Computed values

## α-cristobalite SiO₂(101) with a single-silanol density of 4.9 nm⁻², band of the O-H stretch of weakly hydrogen-bonded OH bonded to Si (the higher in wavenumber of 2 such; 2 modes per cell) at the reacting site before the step O-HfCl3* + O → O-HfOCl2* + Cl (earlier: HfCl4 binds at O-H and loses Cl as HCl), 1.6 nm² cell
DFT (PBEsol) results
remark: not checked against measurements
absolute IR intensity A per cell (E-field perpendicular to the surface): 140 km/mol